Computed values

trigonal GdYO₂S (P3m1, #156), 155Gd Mössbauer parameters by r2SCAN meta-GGA => Gd isomer shift relative to the SmPd₃ source 0.50 mm/s, Gd quadrupole coupling constant 0.69 mm/s, electric field gradient (EFG) Vzz at gadolinium nuclei 1.56 ×10²¹ V/m², EFG asymmetry parameter η at the Gd site 0.01
orthorhombic GdY₂PdPt₂In₃ (Amm2, #38), 155Gd Mössbauer parameters by r2SCAN meta-GGA => Gd isomer shift relative to the SmPd₃ source 0.35 mm/s, Gd quadrupole coupling constant 3.43 mm/s, electric field gradient (EFG) Vzz at gadolinium nuclei 7.80 ×10²¹ V/m², EFG asymmetry parameter η at the Gd site 0.44
trigonal Rb₃GdSb₂O₆ (P-3m1, #164), 155Gd Mössbauer parameters by r2SCAN meta-GGA => Gd isomer shift relative to the SmPd₃ source 0.55 mm/s, Gd quadrupole coupling constant -0.99 mm/s, electric field gradient (EFG) Vzz at gadolinium nuclei -2.25 ×10²¹ V/m², EFG asymmetry parameter η at the Gd site 0.00
cubic GdSn₃ (Pm-3m, #221), 155Gd Mössbauer parameters by r2SCAN meta-GGA => Gd isomer shift relative to the SmPd₃ source 0.65 mm/s, Gd quadrupole coupling constant -0.03 mm/s
MgZn2-type GdRu₂, 155Gd Mössbauer parameters by r2SCAN meta-GGA => Gd isomer shift relative to the SmPd₃ source 0.15 mm/s, Gd quadrupole coupling constant -0.57 mm/s, electric field gradient (EFG) Vzz at gadolinium nuclei -1.30 ×10²¹ V/m², EFG asymmetry parameter η at the Gd site 0.00
Ce2GdRu2 (C2/c), 155Gd Mössbauer spectrum by r2SCAN meta-GGA => Gd isomer shift relative to the SmPd₃ source 0.16 mm/s, Gd quadrupole coupling constant 4.65 mm/s, electric field gradient (EFG) Vzz at gadolinium nuclei 10.6 ×10²¹ V/m², EFG asymmetry parameter η at the Gd site 0.15
hexagonal Gd₃Pt₂In₃ (P-62m, #189), 155Gd Mössbauer parameters by r2SCAN meta-GGA => Gd isomer shift relative to the SmPd₃ source 0.35 mm/s, Gd quadrupole coupling constant 5.18 mm/s, electric field gradient (EFG) Vzz at gadolinium nuclei 11.8 ×10²¹ V/m², EFG asymmetry parameter η at the Gd site 0.14
monoclinic Gd₂Hf₂O₇ (C2/m, #12), 155Gd Mössbauer parameters by r2SCAN meta-GGA => Gd isomer shift relative to the SmPd₃ source 0.52 mm/s, Gd quadrupole coupling constant -6.36 mm/s, electric field gradient (EFG) Vzz at gadolinium nuclei -14.5 ×10²¹ V/m², EFG asymmetry parameter η at the Gd site 0.41
tetragonal Gd₂RuOsP₂O₂ (P-4m2, #115), 155Gd Mössbauer parameters by r2SCAN meta-GGA => Gd isomer shift relative to the SmPd₃ source 0.53 mm/s, Gd quadrupole coupling constant 4.22 mm/s, electric field gradient (EFG) Vzz at gadolinium nuclei 9.59 ×10²¹ V/m², EFG asymmetry parameter η at the Gd site 0.05
orthorhombic Ba₂Gd(CO₃)₂F₃ (Pbcn, #60), 155Gd Mössbauer parameters by r2SCAN meta-GGA => Gd isomer shift relative to the SmPd₃ source 0.60 mm/s, Gd quadrupole coupling constant 1.39 mm/s, electric field gradient (EFG) Vzz at gadolinium nuclei 3.15 ×10²¹ V/m², EFG asymmetry parameter η at the Gd site 0.54
GdIrSi (Pnma), 155Gd Mössbauer spectrum by r2SCAN meta-GGA => Gd isomer shift relative to the SmPd₃ source 0.35 mm/s, Gd quadrupole coupling constant 3.01 mm/s, electric field gradient (EFG) Vzz at gadolinium nuclei 6.85 ×10²¹ V/m², EFG asymmetry parameter η at the Gd site 0.90
orthorhombic GdFe₆Ga₆ (Immm, #71), 155Gd Mössbauer parameters by r2SCAN meta-GGA => Gd isomer shift relative to the SmPd₃ source 0.45 mm/s, Gd quadrupole coupling constant -3.30 mm/s, electric field gradient (EFG) Vzz at gadolinium nuclei -7.51 ×10²¹ V/m², EFG asymmetry parameter η at the Gd site 0.08
cubic Gd₂AgHg (Fm-3m, #225), 155Gd Mössbauer parameters by r2SCAN meta-GGA => Gd isomer shift relative to the SmPd₃ source 0.26 mm/s, Gd quadrupole coupling constant 0.14 mm/s
C9H14GdN3O10 (P-1), 155Gd Mössbauer spectrum by r²SCAN+rVV10 => Gd isomer shift relative to the SmPd₃ source 0.58 mm/s, Gd quadrupole coupling constant -2.39 mm/s, electric field gradient (EFG) Vzz at gadolinium nuclei -5.44 ×10²¹ V/m², EFG asymmetry parameter η at the Gd site 0.47
orthorhombic GdPt (Pnma, #62), 155Gd Mössbauer parameters by r2SCAN meta-GGA => Gd isomer shift relative to the SmPd₃ source 0.15 mm/s, Gd quadrupole coupling constant 3.26 mm/s, electric field gradient (EFG) Vzz at gadolinium nuclei 7.41 ×10²¹ V/m², EFG asymmetry parameter η at the Gd site 0.82
orthorhombic GdMoC₂ (Pnma, #62), 155Gd Mössbauer parameters by r2SCAN meta-GGA => Gd isomer shift relative to the SmPd₃ source 0.48 mm/s, Gd quadrupole coupling constant -2.14 mm/s, electric field gradient (EFG) Vzz at gadolinium nuclei -4.86 ×10²¹ V/m², EFG asymmetry parameter η at the Gd site 0.54